DFT results

| Compound | Symmetry | Case | Theory | Result |
|---|---|---|---|---|
| Y5Se4S | I4/mmm, #139 | - | r2SCAN | reflectance contrast between polarisations at 633 nm 13 points |
| Y4S5 | I4/m, #87 | wavelength: 633, thickness: 10 | r2SCAN | reflectance contrast between polarisations at 633 nm 25 points; spectrally averaged (400–700 nm) volume-normalised absorption of a small nanosphere in water 14.2 μm² per μm³; spectrally averaged (700–1350 nm) volume-normalised absorption of a small nanosphere in water 27.7 μm² per μm³; average interband ε2 from 800 to 2500 nm 5.3 |
| Ca3Sb2O | Cmcm, #63 | - | r²SCAN+rVV10 | reflectance contrast between polarisations at 633 nm 83 points; average interband ε2 from 800 to 2500 nm 1.4; spectrally averaged (700–1350 nm) volume-normalised absorption of a small nanosphere in water 12.2 μm² per μm³; spectrally averaged (400–700 nm) volume-normalised absorption of a small nanosphere in water 22.6 μm² per μm³ |
| HfLa4N5 | C2/m, #12 | - | r2SCAN | reflectance contrast between polarisations at 633 nm 3 points; average interband ε2 from 800 to 2500 nm 0.96; spectrally averaged (700–1350 nm) volume-normalised absorption of a small nanosphere in water 16.4 μm² per μm³; spectrally averaged (400–700 nm) volume-normalised absorption of a small nanosphere in water 8.3 μm² per μm³ |
| cubic perovskite MoBaO3 | Pm-3m, #221 | wavelength: 633, thickness: 10 | PBEsol | reflectance contrast between polarisations at 633 nm 0 points; a* minus b* in the CIE L*a*b* colour space -39.3 |
| Hf3ScN4 | Cmmm, #65 | - | r2SCAN | reflectance contrast between polarisations at 633 nm 1 points; average interband ε2 from 800 to 2500 nm 6.9; spectrally averaged (700–1350 nm) volume-normalised absorption of a small nanosphere in water 0.73 μm² per μm³; spectrally averaged (400–700 nm) volume-normalised absorption of a small nanosphere in water 65.2 μm² per μm³ |
| TaMgN2 | I4_1/amd, #141 | - | r2SCAN | reflectance contrast between polarisations at 633 nm 53 points |
| Sc2GeO2 | I4/mmm, #139 | - | r²SCAN+rVV10 | reflectance contrast between polarisations at 633 nm 60 points |
| Y4CI5 | C2/m, #12 | - | r2SCAN | reflectance contrast between polarisations at 633 nm 13 points |
| tetragonal WSi2 | I4/mmm, #139 | - | r2SCAN | reflectance contrast between polarisations at 633 nm 9 points; a* minus b* in the CIE L*a*b* colour space 6.4 |
| Y4SbSe3 | I4/mmm, #139 | - | r2SCAN | reflectance contrast between polarisations at 633 nm 6 points; average interband ε2 from 800 to 2500 nm 2.8; spectrally averaged (700–1350 nm) volume-normalised absorption of a small nanosphere in water 24.4 μm² per μm³; spectrally averaged (400–700 nm) volume-normalised absorption of a small nanosphere in water 19.8 μm² per μm³ |
| Ni2LuO4 | Fd-3m, #227 | - | r2SCAN | reflectance contrast between polarisations at 633 nm 0 points; a* minus b* in the CIE L*a*b* colour space 1.6 |